Q: What does r2SCAN+rVV10//rev-vdW-DF2 give for CO(ads) on C-precovered Ir(111) with an C areal density of 3.9 × 10^14 cm⁻² (1.03 nm² cell) (remark: the same calculation in rev-vdW-DF2 missed its lab check on clean surfaces; the search may have missed a lower arrangement of the layer)?
A: The E_ads (negative if bound) is -2.27 eV and the coverage-induced change in adsorption energy from the clean surface (positive if weaker) is 0.16 eV.

Q: What does rev-vdW-DF2 give for HfCp(NMe2)3 adsorbed on bare cubic TaN(100), distorted (coverage 0.65 per nm², intact) (remark: the same calculation in r2SCAN+rVV10 missed its lab check; the thin slab distorts; the surface is metastable, as it has a lower form; a bond of the surface opens)?
A: The adsorption energy E_ads (negative = exothermic) is -2.95 eV.

Task: estimate the r2SCAN+rVV10 result for SF6 adsorbed on Si(100)-(2×1), with one OH and one H on each dimer, and every OH on the same side of the row (coverage 0.85 per nm², intact) (remark: not checked against measurements; at best metastable, as a reacted form is lower in r2SCAN+rVV10).
Answer: adsorption energy E_ads (negative = exothermic) -0.26 eV

Q: What does r2SCAN+rVV10 give for SiMe2(OMe)2 adsorbed on α-cristobalite SiO2(101) with 4.9 single silanols per nm² (coverage 0.61 per nm², intact) (remark: this method missed its lab check)?
A: The adsorption energy E_ads (negative = exothermic) is -1.06 eV.

Q: What does rev-vdW-DF2//r2SCAN+rVV10 give for ZnEt2 adsorbed on fluorinated anatase TiO2(101), with 5.2 terminal F and 5.2 bridging F per nm² (coverage 0.86 per nm², intact) (remark: not checked against measurements; the gap nearly closes, so it's sensitive to the cell and method)?
A: The adsorption energy E_ads (negative = exothermic) is -0.74 eV.

Task: estimate the rev-vdW-DF2//r2SCAN+rVV10 result for O3 adsorbed on Si0.5Ge0.5(100) with OH on the Si and H on the Ge of each dimer, on alternate sides of the row (coverage 0.82 per nm², intact) (remark: not checked against measurements; the gap nearly closes, so it's sensitive to the cell and method; one random arrangement of the alloy; at best metastable, as a reacted form is lower in r2SCAN+rVV10; a bond of the surface opens).
Answer: adsorption energy E_ads (negative = exothermic) -1.08 eV

Task: estimate the rev-vdW-DF2 result for (CH3)2NNH2 adsorbed on the Ru(0001) surface with 1.9 preadsorbed EtCp ligands per nm² (1.59 nm² cell) (remark: this method missed its lab check on clean surfaces).
Answer: E_ads (negative if bound) -1.14 eV

Q: What does HSE06-D3//r2SCAN+rVV10 give for a single F atom on hydroxylated monoclinic-phase HfO2(001) with a bridging OH density of 7.6 nm⁻² (coverage 0.95 per nm²) (remark: not checked against measurements; a bond of the surface opens)?
A: The adsorption energy E_ads (negative = exothermic) is -2.32 eV and the adsorption energy relative to ½ F2 is -1.55 eV.